{"compound": "ZrO2:(Ca,W) in the polar Pca2₁ phase, on 3.12% and 3.12% of cation sites respectively", "system": "no applied stress, one SQS realization with cell contents Zr30CaWO64", "method": "HSE06", "remark": "not checked against measurements", "computed VBM–CBM gap (counting any defect levels) [eV]": 4.11}
{"compound": "AlRh", "space_group": "Pm-3m, cubic", "system": "antimony diffusion by exchange with a vacancy, starting from Sb_Rh + V_Rh, lowest-energy pair with Sb moved to the Al site", "method": "r2SCAN", "remark": "not checked against measurements; an upper bound; activation energies built on it missed their lab check", "barrier to long-range 3D migration [eV]": 3.53, "highest saddle-point energy for solute jumps, relative to the most stable solute–vacancy pair [eV]": 0.86}
{"compound": "amorphous oxide of In and Ga in the atomic ratio 1:1", "system": "O atom (bonded to 3 In; 3.29 Å from the defect) at an O vacancy holding two H (charge +2; as one H on metal and a hydroxyl; the missing O was bonded to 3 In and 1 Ga; nearest metals In at 2.0 Å, In at 2.2 Å, Ga at 2.4 Å, In at 2.8 Å and In at 3.8 Å)", "method": "LAK on r²SCAN geometries", "remark": "such values missed their lab check; a learned potential made the glass", "¹⁷O quadrupolar coupling constant C_Q [MHz]": 4.61}
{"compound": "H2SO5-induced Si–C bond oxidation in aqueous medium for a cluster mimicking low-k SiOC:H (Si(OH)F2-CH3)", "system": "3 extra explicit H2O, preassociated etchant at 1 mol/L, multistep oxidation", "method": "ωB97M-V/SMD//B3LYP-D4", "remark": "this method missed its lab check", "ΔG of the reactant complex vs. separated reactants (25 °C) [kJ/mol]": 19.1, "ΔG(separated reactants → TS1) for Si-O formation with 2 H transfers at 25 °C [kJ/mol]": 61.5, "Gibbs energy of the addition intermediate at 25 °C measured from the isolated reactants [kJ/mol]": 61.1, "Gibbs free energy change from the separated reactants to the product complex at 25 °C [kJ/mol]": -314.7}
{"compound": "MgO", "space_group": "Fm-3m", "system": "Ti on Mg's site next to interstitial H, charge 0, spin 1/2, about Cs symmetry, nucleus: O with 6 Mg at 2.03 to 2.19 Å and 1 H at 2.04 Å, 3.65 Å from the atom with the most spin", "method": "HSE06", "¹⁷O A_iso [MHz]": 5.82, "anisotropic ¹⁷O hyperfine coupling constant b (A∥ = a + 2b) [MHz]": 0.85, "¹⁷O CQ [MHz]": 0.93, "asymmetry parameter η": 0.07, "Voronoi atomic spin population ρ [electrons]": -0.006, "local s-channel spin population (PAW-sphere projection) [electrons]": -0.001}
{"compound": "cassiterite (O2Sn)", "system": "nickel substitutional on tin, charge -1, spin 3/2, about D2h symmetry, nucleus: Ni with 6 O at 2.00 to 2.03 Å, part of the defect and with the most spin", "method": "DD-PBE0 on HSE06 geometries", "remark": "not checked against measurements; the ground state is unsure", "nickel-61 quadrupolar coupling constant CQ [MHz]": -67.1}
{"compound": "α-Al2O3", "space_group": "R-3c", "system": "Mo on Al's site, net spin 3 μB at charge 0 and 2 μB at charge -1", "method": "HSE06", "remark": "such values missed their lab check", "structural relaxation energy of the q = 0 state from the atomic positions of the q = -1 state [eV]": 1.24, "Huang–Rhys factor on the q = 0 potential energy surface, starting from the q = -1 structure": 16, "energy of the effective phonon mode at charge 0, 1D configuration coordinate for the 0/-1 transition [meV]": 66, "structural relaxation energy of the q = -1 state from the atomic positions of the q = 0 state [eV]": 1.09, "Huang–Rhys factor on the q = -1 potential energy surface, starting from the q = 0 structure": 15, "energy of the effective phonon mode at charge -1, 1D configuration coordinate for the 0/-1 transition [meV]": 63}
{"compound": "a bilayer of HfSSe (S-Hf-Se from the bottom) on SnS2 in AbC AbC stacking", "system": "sites lettered from the bottom, anions in capitals, strained to a common lattice", "method": "LDA", "remark": "not checked against measurements", "valence-band maximum (VBM) vs. vacuum above the slab [eV]": -5.840, "CB edge position vs. top vacuum level [eV]": -5.513}
{"compound": "gas-phase dissociative electron attachment e⁻ + PH(NEtMe)2 → PH(NEtMe)⁻ + NEtMe", "method": "B2GP-PLYP-D3(BJ)//ωB97X-D3(BJ)", "remark": "not checked against measurements", "thermodynamic threshold (T = 0 K) [eV]": 2.15}
{"compound": "bixbyite In2O3", "space_group": "Ia-3, cubic", "system": "calcium substitutional on indium, In site type: 6 × O at mean 2.18 Å, spin polarization 1 μB at q = 0 and 0 μB at q = -1", "method": "HISS", "remark": "the same atoms are lower as another defect; such values missed their lab check", "vertical transition energy for radiative electron capture, initial charge state 0 [eV]": 0.97}
{"compound": "α-cristobalite SiO2(101) surface with 4.9 single silanol groups per nm²", "system": "band of the Si-O stretch of OH bonded to Si (mixed with the motion of the slab's own bonds; bend of OH bonded to Si; 2 modes per cell) at the reacting site before the step O-SiMe3* + ZnEt2 → O-ZnEt* + SiMe3Et (earlier: SiMe3(NMe2) binds at O-H and loses NMe2 as HNMe2), A_cell = 1.6 nm²", "method": "r²SCAN+rVV10", "⟨d⟩ of the stretching bonds [Å]": 1.624, "bond-parallel Cartesian force constant k∥ between the two bonded atoms [eV/Å²]": 27.3, "contribution of the assigned motion to the band [%]": 58}
{"compound": "the aqueous cleavage of the Si-O bond of SiF-O at a corner of the prism Si6O9, on the edge between its two triangles, whose other corners bear H (a cluster model of SiO2) by F⁻", "system": "3 further explicit waters, etchant at 1 mol/L, associative path", "method": "ωB97M-V/SMD//B3LYP-D4", "remark": "this method missed its lab check", "electronic complexation energy (reactant complex minus separated reactants) [kJ/mol]": -32.8, "Eel(TS1, Si-F formation) − Eel(separated reactants) [kJ/mol]": -26.3, "electronic energy of INT1 (adduct) relative to the isolated reactants [kJ/mol]": -77.4, "Eel(TS2, Si–O forming) − Eel(separated reactants) [kJ/mol]": -61.3, "electronic energy of the addition intermediate Int2 relative to the separated-reactant asymptote [kJ/mol]": -79.2, "electronic energy of transition state 3, in which Si-O breaks and 3 H are transferred, measured from the separated reactants [kJ/mol]": -26.8}
{"compound": "Si(100)-(2×1):F with F–Si–Si–F dimers", "system": "C atom (bonded to 3 H and N; one of 8 alike) of intact adsorbed Ti(NMe2)4, adsorption density 0.85 nm⁻²", "method": "PBEsol ΔSCF on r²SCAN+rVV10 geometries", "remark": "not checked against measurements; partly dissociated, with a bond stretched by over 18%; at best metastable, as a reacted form is lower", "core-level C 1s binding-energy shift relative to C bonded to 3 H and N in gaseous Ti(NMe2)4, a mean over 8 such atoms [eV]": 0.93}
{"compound": "amorphous In-Ga-Zn oxide (In:Ga:Zn = 2:3:1)", "system": "O atom (neighbours Ga at 1.85 Å (which has 4 O), In at 2.09 Å (5 O), In at 2.17 Å (5 O); 2.74 Å from the defect) at an O vacancy with one H 3.4 Å away (charge -1; as H on metal; the missing O was bonded to 2 In, 1 Ga and 1 Zn; the metals nearest to the vacant site are In at 1.5 Å, In at 1.8 Å, In at 2.6 Å, In at 2.8 Å and Ga at 3.4 Å)", "method": "r2SCAN", "remark": "such values missed their lab check; a learned potential made the glass; metals trap two of the electrons, and in HSE06 such forms are almost never as stable as charge +1", "¹⁷O quadrupolar coupling constant C_Q [MHz]": 5.77, "electric field gradient asymmetry parameter": 0.25}
{"compound": "CuCl(110) surface", "system": "reaction Cu* + Cl* + H2O(g) → Cu vacancy + Cu(OH)(g) + HCl(g) at a top Cu atom (originally bonded to 3 Cl), A = 1.60 nm² per surface cell", "method": "r²SCAN+rVV10", "remark": "this method missed its lab check on which materials etch; the whole slab distorted, so it may not be the real surface", "overall reaction energy per removed atom [eV]": 4.29}
{"compound": "beta-Ga2O3", "system": "zinc substitutional on gallium neighboring a lithium substitutional on gallium, charge 0, spin 1/2, on the Ga site with 4 O at a mean 1.84 Å and the Ga site with 4 O at a mean 1.84 Å, about C1 symmetry, nucleus: Ga with 6 O at 1.94 to 2.09 Å, 1.98 Å from the atom with the most spin", "method": "DD-PBE0 on HSE06 geometries", "remark": "the isotropic part lacks core polarization", "A_iso(⁶⁹Ga) [MHz]": -54.5, "b(⁶⁹Ga) (axial hf term, A∥ = a + 2b) [MHz]": 0.47}